DFT results

DFT (PBEsol) gives K5Na3O4 [P-43m] (remark: doubtful) a direction-averaged hole mass mh (harmonic mean) of 5.090 mₑ. DFT (r2SCAN) predicts that half-Heusler HfPtGe [F-43m] has a direction-averaged hole mass mh (harmonic mean) of 0.307 mₑ. DFT (LDA) gives Al2AsSb [P-4m2] (+1.5% biaxial strain in the (001) plane, other dimensions held) a direction-averaged hole mass mh (harmonic mean) of 0.161 mₑ. PBE+SOC predicts that InAlP2 [P3m1] (+0.8% biaxial strain in the (0001) plane) has a direction-averaged hole mass mh (harmonic mean) of 0.342 mₑ. GLLB-SC gives c-BN (-3% biaxial strain in the (110) plane, other dimensions held) a direction-averaged hole mass mh (harmonic mean) of 0.532 mₑ. In experiments on unstrained SiC (3C, F-43m), the hole mass is 0.45 m_e. PBE+D3(BJ) predicts that 3C-SiC [F-43m] (-2.4% uniaxial strain along [110]) (remark: doubtful) has a direction-averaged hole mass mh (harmonic mean) of 0.512 mₑ. DFT (PBEsol) predicts that B3 BeS (+1.6% uniaxial strain along [111]) has a direction-averaged hole mass mh (harmonic mean) of 0.459 mₑ, an E_strained − E_unstrained of 1.957 meV/atom and a uniaxial stress σ (positive in tension) of 2.996 GPa. Experiment gives NaCl (Fm-3m) a shear modulus of 14.71 GPa (300 K), a Young's modulus of 40.1 GPa, a C11 of 48.7 GPa (cubic, single crystal, 298 K) and a C12 of 12.9 GPa (rock salt, single crystal, bending and torsion). DFT (PBEsol) predicts that rock-salt NaCl has a direction-averaged hole mass mh (harmonic mean) of 1.253 mₑ, an isotropic shear modulus μ (Hill approximation) of 15.22 GPa, a VRH-averaged elastic modulus E of 38.16 GPa, a C11 of 54.88 GPa and a C12 of 11.31 GPa. r2SCAN+D3(BJ) predicts that LiBGeO4 [I-4] (remark: doubtful) has a direction-averaged hole mass mh (harmonic mean) of 3.733 mₑ. DFT (PBEsol) predicts that CsNa3I4 [Pm-3m] (remark: doubtful) has a direction-averaged hole mass mh (harmonic mean) of 0.760 mₑ. revTPSS gives GaAlN2 [P3m1] (on the lattice of InAlN2) a direction-averaged hole mass mh (harmonic mean) of 0.414 mₑ. PBE+D3(BJ) gives cubic BP (+2.4% uniaxial strain along [001]) a direction-averaged hole mass mh (harmonic mean) of 0.279 mₑ, an E_strained − E_unstrained of 6.602 meV/atom and a uniaxial stress σ (positive in tension) of 7.803 GPa.